{"compound": "cinnabar-type mercuric selenide", "system": "Mo at the Hg position, 1 in 12", "method": "PBEsol+SOC", "remark": "doubtful: the moment doesn't fit the electron count, so bands are partly filled on this k-mesh", "cell spin magnetic moment [μ_B]": 2.217, "maximum local spin moment [μ_B]": 1.787, "largest single-atom μ_orb (magnitude) [μ_B]": 0.034}
{"compound": "rhombohedral Ba2PrSbO6", "space_group": "R-3", "method": "r²SCAN", "maximum local spin moment [μ_B]": 1.895}
{"compound": "L12 MnPt3", "system": "Pb at the Mn position, 1 in 8", "method": "r²SCAN", "remark": "doubtful", "near-Fermi-level density of states (DOS, window half-width ≈ 0.4 eV) [states/eV per atom]": 0.683}
{"compound": "In3GaAlSb5", "space_group": "Imm2", "system": "neutral Sb vacancy (site 4 of 5), 30-atom cell, from the pure elements", "method": "MS-PBEl", "remark": "doubtful: it includes the strain energy of another functional's geometry", "energy of formation [eV]": 2.37}
{"compound": "orthorhombic intermetallic Fe2Pt3(010) surface", "space_group": "Fdd2", "system": "6.5 Å film", "method": "PBEsol", "near-Fermi-level density of states (DOS, window half-width ≈ 0.2 eV) [states/eV per atom]": 0.806, "DOS spin polarization near E_F [%]": -37.85, "maximum local spin moment [μ_B]": 3.218}
{"compound": "monoclinic Mg6SeSTe4", "space_group": "Cm", "method": "WC", "average electron effective mass [m_0]": 0.19}
{"compound": "orthorhombic Ti4N3 (titanium nitride)", "space_group": "Cmmm", "system": "W at the Ti position (5-fold site), 1 in 16", "method": "HISS", "near-Fermi-level density of states (DOS, window half-width ≈ 0.4 eV) [states/eV per atom]": 0.333}
{"compound": "WMoGe2Si2", "space_group": "Amm2", "method": "r²SCAN", "volume [Å³/atom]": 14.2}
{"compound": "triclinic copper(II) tungstate(110) surface", "system": "3.4 Å film", "method": "HSE06", "remark": "not the ground state", "surface formation energy [J/m²]": 0.31}
{"compound": "NaGaO2", "space_group": "I-42d", "system": "Mg substituting for Na, 1 in 8", "method": "PBEsol+D3(BJ)", "substitution energy [eV]": 0.02}
{"compound": "orthorhombic intermetallic Ta3Pd(100) surface", "space_group": "Cmmm", "system": "5.2 Å film", "method": "HSE06", "remark": "doubtful: it includes the strain energy of another functional's geometry", "surface formation energy [J/m²]": 2.69}
{"compound": "hexagonal intermetallic IrCo2Ni(11-20) surface", "space_group": "P-6m2", "system": "3.9 Å film", "method": "r²SCAN", "near-Fermi-level density of states (DOS, window half-width ≈ 0.2 eV) [states/eV per atom]": 0.763, "DOS spin polarization near E_F [%]": -55.93, "maximum local spin moment [μ_B]": 2.218}
{"compound": "tetragonal AgCu2I4 (silver copper iodide)", "space_group": "P-42m", "system": "Cd at the Cu position, 1 in 8", "method": "MACE-MPA-0 (machine-learned potential)", "substitution energy [eV]": -1.32}
{"compound": "InAl5P2As4", "space_group": "Pm", "system": "neutral As vacancy (site 3 of 4), 24-atom cell, from the pure elements", "method": "HSE06", "remark": "doubtful: it includes the strain energy of another functional's geometry", "energy of formation [eV]": 3.73}
{"compound": "cubic intermetallic Mg4LaY", "space_group": "F-43m", "system": "Hf at the Y position, 1 in 8", "method": "HISS", "near-Fermi-level density of states (DOS, window half-width ≈ 0.4 eV) [states/eV per atom]": 0.773}
{"compound": "monoclinic CuAgAu2In2Al2Te8", "space_group": "C2", "method": "r2SCAN+D3(BJ)", "E_f [eV atom⁻¹]": -0.31}
{"compound": "Sc2RhGeSi", "space_group": "C2/m", "method": "MACE-MPA-0 (machine-learned potential)", "softest optical mode frequency at q = 0 (negative if unstable) [cm-1]": 95.97}
{"compound": "monoclinic intermetallic Ca3Mg2Ag", "space_group": "C2/m", "method": "SG4", "near-Fermi-level density of states (DOS, window half-width ≈ 0.4 eV) [states/eV per atom]": 0.780}
{"compound": "IrPdSi2", "space_group": "P21/m", "system": "(001) surface, 12.1 Å film", "method": "PBEsol", "surface formation energy [J/m²]": 2.12}
{"compound": "Cd2OSe", "space_group": "I-42d", "method": "SCAN+rVV10", "volume [Å³/atom]": 21.4}
{"compound": "monoclinic Co3Ge4 (cobalt germanide)", "space_group": "C2/m", "method": "r²SCAN", "unit cell dimension a [angstrom]": 11.24, "b-axis lattice constant [angstrom]": 3.681, "lattice parameter c [angstrom]": 4.773, "density ρ [g/cm3]": 8.028, "mean nearest-neighbour (NN) spacing [angstrom]": 2.372, "interaxial angle β in the conventional cell [°]": 101.7}
{"compound": "cubic intermetallic Mo3Ru", "space_group": "Pm-3n", "system": "Cu at the Ru position, 1 in 8", "method": "PBEsol", "substitution energy [eV]": 0.38}
{"compound": "CsB3H3", "space_group": "Fm-3m", "system": "neutral Cs interstitial, 28-atom cell", "method": "PBEsol", "calculated maximum gap around the Fermi energy [eV]": 3.274, "calculated energy of the lowest unoccupied state relative to the highest occupied state [eV]": 0.000}
{"compound": "orthorhombic ordered TiW0.5Mo0.5S4", "space_group": "Pmm2", "system": "neutral antisite Mo on the Ti sublattice (site 1 of 2), 24-atom cell", "method": "rVV10", "near-Fermi-level density of states (DOS, window half-width ≈ 0.4 eV) [states/eV per atom]": 0.548}
{"compound": "rhombohedral TlO3Cl", "space_group": "R3m", "system": "neutral Cl monovacancy, 35-atom cell", "method": "HSE06", "remark": "doubtful: the cell's symmetry or starting geometry may have kept it from a lower structure", "calculated maximum gap around the Fermi energy [eV]": 3.091, "calculated energy of the lowest unoccupied state relative to the highest occupied state [eV]": 3.091, "maximum local spin moment [μ_B]": 0.290}
{"compound": "CaPt2In", "space_group": "P63/mmc", "system": "(10-10) surface, 3.9 Å film", "method": "mBEEF", "remark": "doubtful", "near-Fermi-level density of states (DOS, window half-width ≈ 0.2 eV) [states/eV per atom]": 0.581}
{"compound": "tetragonal ordered CdS0.5Te0.25Se0.25", "space_group": "I-4", "method": "vdW-DF3-opt2", "average electron effective mass [m_0]": 0.06}
{"compound": "rhombohedral Au4In2Sb (gold indium antimonide)", "space_group": "R-3m", "method": "WC", "near-Fermi-level density of states (DOS, window half-width ≈ 0.2 eV) [states/eV per atom]": 0.396}
{"compound": "GaAl5As3Sb3", "space_group": "Pm", "method": "DSH", "calculated maximum gap around the Fermi energy [eV]": 1.541, "calculated energy of the lowest unoccupied state relative to the highest occupied state [eV]": 1.541}
{"compound": "Ni2Zn2Ge (nickel zinc germanide)", "system": "slab model of the (10-10) surface, about 14 Å thick (on the ordered crystal's own axes), with Co for the outermost Ni", "method": "PBEsol", "near-Fermi-level density of states (DOS, window half-width ≈ 0.2 eV) [states/eV per atom]": 0.551, "DOS spin polarization near E_F [%]": -12.94, "maximum local spin moment [μ_B]": 0.486}
{"compound": "rhombohedral intermetallic SrCuBi(11-20) surface", "space_group": "R3m", "system": "6.9 Å film", "method": "r2SCAN+SOC", "electron affinity [eV]": 3.41}
{"compound": "tetragonal intermetallic CoPt2", "space_group": "I4/mmm", "method": "r²SCAN", "unit cell dimension a [angstrom]": 2.715, "lattice parameter c [angstrom]": 11.42}